{"compound": "HfZrNi2Ge4", "space_group": "P4mm", "method": "PBEsol+DMFT", "long-time d-shell moment in the paramagnet (maximum over sites) [μB]": 0.094, "largest instantaneous d-shell magnetic moment [μB]": 0.994, "mass enhancement m*/m": 1.174}
{"compound": "YSiGe", "space_group": "P6/mmm", "system": "superlattice, 4/4 stacking", "method": "r²SCAN", "enthalpy of formation [eV per atom]": -0.51}
{"compound": "BaNiSn", "space_group": "C2/m", "method": "SevenNet-0 (machine-learned potential)", "G_Hill [GPa]": 15.16, "VRH-averaged elastic modulus E [GPa]": 39.62, "Hill-averaged Poisson ratio": 0.306, "longitudinal sound velocity v_l (polycrystalline) [km/s]": 2.971, "transverse elastic wave velocity in the polycrystal [km/s]": 1.569, "θ_D from the mean sound velocity [K]": 171.4}
{"compound": "AgCu3Au3In", "space_group": "P-6m2", "system": "superlattice, 1/1 stacking", "method": "PET-MAD-S 1.6 (machine-learned potential)", "G_Hill [GPa]": 17.46, "VRH-averaged elastic modulus E [GPa]": 49.78, "C11 [GPa]": 125.2, "C12 [GPa]": 109.9, "C13 [GPa]": 93.54, "C33 [GPa]": 163.4}